DFT results

gaseous Sb(NH2)2 (name: diamidoantimony) was studied in B2GP-PLYP-D3(BJ)//ωB97X-D3(BJ) (remark: not checked against measurements), where its IE_v equals 6.84 eV, its adiabatic ionization energy equals 6.37 eV, its EA_vert equals 0.28 eV, its adiabatic electron affinity equals 0.86 eV and its vertical detachment energy (VDE) of the anion equals 1.06 eV.
Within ωB97M-V//ωB97X-D3(BJ), gaseous TaCl4(dmae) (name: tetrachloro(2-dimethylaminoethoxo)tantalum) (remark: not checked against measurements) is found to have an IE_v of 10.32 eV, an adiabatic ionization energy of 9.36 eV, an EA_vert of 1.71 eV, an adiabatic electron affinity of 2.06 eV and a vertical detachment energy (VDE) of the anion of 2.34 eV.